DFT results

Sn4AuPt in P4/mmm was studied in r2SCAN meta-GGA, where its DOS within ~0.2 eV of E_F equals 0.411 states/eV per atom. Within r2SCAN+SOC, the (101) surface of Mg2Pt in I4/mcm (18.9 Å film) (remark: doubtful) is found to have a DOS within ~0.2 eV of E_F of 0.317 states/eV per atom. The (100) surface of Al2GaAuLa in Imm2 (6.5 Å film) was studied in HSE06 hybrid DFT (remark: doubtful), where its DOS within ~0.2 eV of E_F equals 0.365 states/eV per atom. Within HSE12s, ScGdGe in I4/mmm is found to have a DOS within ~0.2 eV of E_F of 0.300 states/eV per atom, a spin polarization near the Fermi level of 57.60 % and a highest spin magnetic moment among all atomic sites of 7.415 Bohr magnetons. TiRh8 in I4/mmm was studied in r2SCAN meta-GGA, where its DOS within ~0.2 eV of E_F equals 1.166 states/eV per atom. Within HSE06 hybrid DFT, the (101) surface of Cr2W3 in P4/mmm (11.9 Å film) is found to have a DOS within ~0.2 eV of E_F of 0.423 states/eV per atom, a spin polarization near the Fermi level of 0.84 % and a highest spin magnetic moment among all atomic sites of 3.534 Bohr magnetons. Within HSEsol, a (001)-oriented film of RhIr2 (about 11 Å thick) is found to have a DOS within ~0.2 eV of E_F of 0.873 states/eV per atom. Within r2SCAN+SOC, the (11-20) surface of InAu3Sc4 in R-3m (9.6 Å film) is found to have a DOS within ~0.2 eV of E_F of 0.603 states/eV per atom. The (110) surface of ZnCoRhTi in F-43m (8.3 Å film) was studied in OFR2, where its DOS within ~0.2 eV of E_F equals 0.617 states/eV per atom. A (110)-oriented film of TiZrMg2 (about 8 Å thick, with Li for the outermost Mg) was studied in r2SCAN meta-GGA (remark: doubtful: the cells may be in different spin or electronic states, so their differences needn't come from the stated change), where its DOS within ~0.2 eV of E_F equals 0.848 states/eV per atom. OsSrO3 in C2/m was studied in MS-B86bl, where its DOS within ~0.2 eV of E_F equals 0.287 states/eV per atom. A 2D slab of TaBSe in R-3m (2 layers) was studied in r2SCAN+D3(BJ), where its DOS within ~0.2 eV of E_F equals 0.184 states/eV per atom. A 2D slab of cobalt monotelluride in P4/nmm (2 layers) was studied in r2SCAN+rVV10, where its DOS within ~0.2 eV of E_F equals 0.937 states/eV per atom. The (11-20) surface of VMo2CrN4 in P-6m2 (6.9 Å film) was studied in HSE06 hybrid DFT, where its DOS within ~0.2 eV of E_F equals 0.352 states/eV per atom. Within r2SCAN meta-GGA, a (110)-oriented film of CuTiHf (about 11 Å thick, with Pd for the outermost Cu) is found to have a DOS within ~0.2 eV of E_F of 0.660 states/eV per atom, a spin polarization near the Fermi level of 18.63 % and a highest spin magnetic moment among all atomic sites of 1.042 Bohr magnetons. Within HSE12s+SOC, InAuMgCa in C2/m is found to have a DOS within ~0.2 eV of E_F of 0.363 states/eV per atom.